DFT results

Cs2Cd2SPo2 (space group C2/m, No. 12); DFT-PBEsol; bulk modulus K: 16 GPa
Hf3STe5 (space group P3m1, No. 156); r2SCAN+rVV10; volume per atom: 29.3 Å³ per atom